First-principles data

formula; symmetry; system; method; remark; result
Al8CoY2; No. 123; -; WC; -; N(E) within ~0.4 eV of EF 0.328 states/eV per atom
TaMg4Ca; No. 187; -; PBE; -; N(E) within ~0.4 eV of EF 0.841 states/eV per atom
MoWNb2S8; No. 156; (0001) plane strained biaxially by +2%; r2SCAN+D3(BJ); doubtful; N(E) within ~0.4 eV of EF 0.350 states/eV per atom
Mn3Sr2BaO9; No. 164; -; PBEsol; "not the ground state; doubtful"; "N(E) within ~0.4 eV of EF 0.305 states/eV per atom; degree of spin polarisation around EF 81.03 %"
V2MoNbSe8; No. 47; -; r2SCAN; -; "N(E) within ~0.4 eV of EF 0.650 states/eV per atom; degree of spin polarisation around EF 51.16 %"
Ta2NbCo9; P-3m1; at 2.5 GPa; r2SCAN; -; N(E) within ~0.4 eV of EF 0.826 states/eV per atom
Zn17La2; No. 166; -; PBEsol; doubtful; N(E) within ~0.4 eV of EF 0.275 states/eV per atom
rubidium-intercalated graphite (RbC8); -; external pressure of 4 GPa; LDA; doubtful; N(E) within ~0.4 eV of EF 0.177 states/eV per atom
MoNb3Si8; No. 10; -; optB86b-vdW; -; N(E) within ~0.4 eV of EF 0.300 states/eV per atom
SnCdO2; P4mm; -; LDA; -; N(E) within ~0.4 eV of EF 0.304 states/eV per atom
Co3S4; Fd-3m; +1.5% uniaxial strain along [001], other dimensions held; PBE; -; N(E) within ~0.4 eV of EF 0.629 states/eV per atom
NbTiSi4; C2/m; +0.75% biaxial strain in the (001) plane; PBEsol; -; "N(E) within ~0.4 eV of EF 0.406 states/eV per atom; strain energy 1.426 meV per atom; half-trace of the in-plane stress tensor (compression negative) 1.806 GPa"
Hf2TaSi3C6; No. 156; -; PBEsol; doubtful: the average over energy may be far from the value at the Fermi level itself, and can even change the other way; N(E) within ~0.4 eV of EF 0.177 states/eV per atom
Ti6Hf2CN3; No. 12; ε = -4.5% along [100], all other strain components zero; PBEsol; -; "N(E) within ~0.4 eV of EF 0.527 states/eV per atom; strain energy 29.30 meV per atom; σ (uniaxial, tension positive) -16.31 GPa"
MoCoSi4; No. 67; -; LDA; -; N(E) within ~0.4 eV of EF 0.477 states/eV per atom
ordered SnS1.75Te0.25; No. 156; (0001) plane strained biaxially by +3%; vdW-DF-C09; -; N(E) within ~0.4 eV of EF 0.134 states/eV per atom
Co3RuSi8; No. 12; external pressure of 1.5 GPa; AM05; -; N(E) within ~0.4 eV of EF 0.399 states/eV per atom
ordered Hf0.5Ti0.5N; No. 123; -; LDA; -; N(E) within ~0.4 eV of EF 0.360 states/eV per atom
Sn4Ge3Si5; No. 8; -; AM05; -; N(E) within ~0.4 eV of EF 0.063 states/eV per atom
Ti8C5; No. 166; -; SCAN; -; N(E) within ~0.4 eV of EF 0.462 states/eV per atom
NiCo2RuSi8; No. 8; -; PBEsol; -; N(E) within ~0.4 eV of EF 0.347 states/eV per atom
InB5N4P2; Amm2; at 4.5 GPa; GFN1-xTB (tight binding); doubtful: it relaxed to a cell whose proportions differ from the given one's by over 8%; N(E) within ~0.4 eV of EF 0.137 states/eV per atom
Mo3Si5C8; No. 156; (10-10) plane strained biaxially by +1%; r2SCAN; -; "N(E) within ~0.4 eV of EF 0.375 states/eV per atom; strain energy 2.987 meV per atom; half-trace of the in-plane stress tensor (compression negative) 4.170 GPa"
Pt3Co2Si10; No. 139; (001) plane strained biaxially by +2.4%; PBEsol; -; "N(E) within ~0.4 eV of EF 0.191 states/eV per atom; strain energy 7.637 meV per atom; half-trace of the in-plane stress tensor (compression negative) 3.386 GPa"